| Crystal | Case | Theory | Remark | Log10 of the high-pressure rate constant in s⁻¹ (200 °C) | Log10 of the high-pressure rate constant in s⁻¹ (300 °C) | Log10 of the high-pressure rate constant in s⁻¹ (400 °C) |
|---|---|---|---|---|---|---|
| gas-phase reaction SiH3(iPr) → SiH2 + C3H8 | - | transition-state theory on PBE0-D3(BJ) | not checked against measurements | -16.5 | -11.2 | -7.5 |
| gas-phase reaction SbH2(OtBu) → SbH + tBuOH | - | transition-state theory on ωB97M(2)//PBE0-D3(BJ) | not checked against measurements; the products need a change of spin | -8.0 | -4.3 | -1.6 |
| gas-phase reaction Sc(iBu)3 → ScH(iBu)2 + Me2C=CH2 | - | transition-state theory on r²SCAN-D4//PBE0-D3(BJ) | not checked against measurements; the saddle lies below the separated products | 6.2 | 7.5 | 8.3 |
| gas-phase reaction GaMe2(NHMe) → GaHMe2 + HN=CH2 | - | transition-state theory on r²SCAN-D4//PBE0-D3(BJ) | not checked against measurements; the saddle lies below the separated products | -3.9 | -1.0 | 1.1 |
| gas-phase reaction GaMe2(tBu) → GaHMe2 + Me2C=CH2 | - | transition-state theory on ωB97M(2)//PBE0-D3(BJ) | not checked against measurements | -5.1 | -2.1 | 0.1 |
| gas-phase reaction BiH2(NEtMe) → BiH3 + MeN=CHMe | - | transition-state theory on ωB97M(2)//PBE0-D3(BJ) | not checked against measurements | -14.8 | -9.9 | -6.4 |
| the gas-phase reaction Sn(OEt)2 → Sn(OH)(OEt) + C2H4 | - | transition-state theory on CCSD(T)//PBE0-D3(BJ) | not checked against measurements | -15.6 | -10.5 | -6.9 |
| gas-phase reaction Zn(nBu)Cl → ZnHCl + C4H8 | C4H8: 1-butene | transition-state theory on r²SCAN-D4//PBE0-D3(BJ) | not checked against measurements | -8.3 | -4.6 | -1.9 |
| gas-phase reaction VO(OtBu)3 → VO(OH)(OtBu)2 + Me2C=CH2 | - | transition-state theory on r²SCAN-D4//PBE0-D3(BJ) | not checked against measurements | -8.3 | -4.3 | -1.5 |
| the gas-phase reaction V(NtBu)(OtBu)3 → V(NtBu)(OH)(OtBu)2 + Me2C=CH2 | - | transition-state theory on ωB97M-V//PBE0-D3(BJ) | not checked against measurements | -10.0 | -5.7 | -2.7 |
| the gas-phase reaction AlH2(NHMe) → AlH + MeNH2 | - | transition-state theory on ωB97M(2)//PBE0-D3(BJ) | not checked against measurements; the program warned about an electronic state | -18.7 | -13.1 | -9.1 |
| gas-phase reaction Nb(OMe)5 → NbH(OMe)4 + HCHO | - | transition-state theory on ωB97M(2)//PBE0-D3(BJ) | not checked against measurements; the saddle lies below the separated products | -8.3 | -4.5 | -1.8 |